First-principles data

Calculations on MgFeGe<sub>2</sub>O<sub>6</sub> in C2/c, no. 15 with r2SCAN meta-GGA yield a ⁵⁷Fe Mössbauer quadrupole splitting ΔE<sub>Q</sub> of 2.71 mm/s.